First-principles data

gaseous NbO2, name: niobium dioxide; PBE0-D3(BJ)//ωB97X-D3(BJ); adiabatic electron affinity EA_ad: 1.66 eV
mixed NH2/NH3-terminated AlN(0001), 3:1 NH2:NH3 over the top Al atoms, one impact of a neutral 50 eV Ar atom, incidence angle 0° from the normal, closest approach of the incident line 0.88 Å to H 0.5 Å up and 0.77 Å to H 0.3 Å up from the top, substrate temperature 0 K, depths taken below the uppermost host atom, with negative values above it; r2SCAN molecular dynamics (remark: one trajectory, not a mean); potential energy change ΔV at 250.6 fs along the trajectory: 23.69 eV; potential energy change ΔV at 290.9 fs along the trajectory: 18.43 eV
pentatitanium trisilicide (Ti5Si3) (space group P63/mcm), Cr impurity, Δμi ≤ 0 and vacancy E_f ≥ 0 as the only bounds on the rich limits, no limits from other compounds; r2SCAN (remark: not checked against measurements; this route is in doubt); equilibrium interstitial diffusion activation energy Q in the Ti-rich limit, measured from its lowest-energy site: 2.20 eV; equilibrium interstitial diffusion activation energy Q in the Si-rich limit, measured from its lowest-energy site: 3.50 eV
aqueous oxidation of the SiF2-Si back bond at an edge site of an H-capped Si10 cluster modelling silicon (100), by H2O2 with HCl, 3 extra explicit H2O, preassociated etchant at 1 mol/L, multistep oxidation; ωB97M-V/SMD//B3LYP-D4 (remark: this method missed its lab check); gas-phase electronic contribution to ΔG‡ at 25 °C: 57.4 kJ mol⁻¹; ΔΔG‡_solv (continuum model, 25 °C): -45.1 kJ mol⁻¹; ZPE correction to the activation free energy at 25 °C: 0.1 kJ mol⁻¹; ΔH‡_thermal (25 °C, excl. ZPE): -1.4 kJ mol⁻¹; entropic barrier −TΔS‡ at 25 °C: 61.7 kJ mol⁻¹
clean, dimerized Si0.5Ge0.5(100) with p(2x2) dimer buckling, surface Si atom (bonded to 2 Si and Ge, and to Cl and Ti of the adsorbate; 0.7 Å below the adsorbate-free surface's top heavy atom) beside reacted TiCl4 (split into Cl3Ti (on Ge and Si) and Cl (on Si)), 0.82 nm⁻² coverage; r2SCAN+rVV10 (remark: one random arrangement of the alloy; other products may be lower); length of the shortest silicon–silicon bond: 2.33 angstrom; longest Si-Si bond distance: 2.36 angstrom; r(Si-Ge): 2.49 angstrom; bond length between surface Si and adsorbate Cl: 2.21 angstrom; bond length between surface Si and adsorbate Ti: 3.07 angstrom
OH-terminated 4H-SiC(0001) (one OH per surface Si atom), band of the symmetric N-C stretch of CH3 bonded to N (3 modes per cell) at the reacting site after the step O-H* + Hf(NMe2)4 → O-Hf(NMe2)3* + HNMe2, slab model with a cell area of 1.0 nm²; rev-vdW-DF2 (remark: an idealized termination; the product may have lower forms); intensity-weighted ⟨ν̃_harm⟩: 933 cm-1
a-InGaO (In:Ga = 1:1), O atom (bonded to 2 In and 1 Ga at 1.84 to 2.11 Å), quenched, defect-free, sample ID 7; HSE06 on r2SCAN geometries (remark: such values missed their lab check; a learned potential made the glass); ¹⁷O QCC (C_Q): 4.36 MHz
alpha-aluminum oxide (space group R-3c), N_O center, N↑ − N↓ equivalent to 1 μB at q = +4 and 0 μB at q = +3; HISS (remark: it has rearranged away from the named sites; the same atoms are lower as another defect; an unsure charge correction); ΔQ (+4/+3): 1.93 amu^½ Å; maximum atomic displacement between charge states +4 and +3: 0.23 angstrom
InAlP2 (P-4m2) with a substitutional Ge concentration of 6.8×10²⁰/cm³ (6.25% of Al lattice sites), ordered alloy, periodic dopants in charge state q = 0, undoped lattice parameters from r2SCAN, w/o SOC; LAK on r2SCAN geometries (remark: not checked against measurements; other states lie between the host-like edges); theoretical occupied–unoccupied gap of the doped cell on the sampled k-grid: 0.204 eV
a free-standing (011) film of 8 cation layers cut from polar orthorhombic (Pca21) ZrO2, polar axis c, 1×2 cell, with 1 × (F⁻ added on the positive face and O replaced by F on the negative face) per 76 Å² cell; r2SCAN+rVV10 (remark: not checked against measurements; it may have no barrier to the lower form; only metastable); cation interlayer distance d_1,2, counted from the positive polar face: 1.299 angstrom; cation interlayer distance d_2,3, counted from the positive polar face: 2.152 angstrom
Be-doped rock-salt SrO (4 Be replacing Sr in 16 formula units), single SQS, zero stress, space group P1, pseudocubic axes with a ≤ b ≤ c; LDA (remark: the same calculation in r2SCAN+rVV10 missed its lab check); soft-mode frequency ωs in the a direction: 248 cm-1; b-axis soft-mode frequency: 210 cm-1; soft-mode frequency along the c axis: 177 cm-1; Δε_soft/ε_ion along a: 0.11; relative contribution of the soft mode to the lattice dielectric constant along b: 0.08; soft-mode fraction of the ionic dielectric constant along c: 0.10
amorphous indium gallium zinc oxide with an atomic ratio of In:Ga:Zn = 2:3:1, O atom (bonded to 2 In and 1 Ga; 2.42 Å from the defect) at interstitial H (charge +1; as a hydroxyl; nearest metals Ga at 2.5 Å, In at 2.6 Å, In at 2.6 Å, In at 2.8 Å and Zn at 3.2 Å); r2SCAN (remark: such values missed their lab check; a learned potential made the glass; includes a lasting rearrangement of the glass); ¹⁷O QCC (C_Q): 4.49 MHz; electric-field-gradient (EFG) asymmetry η: 0.16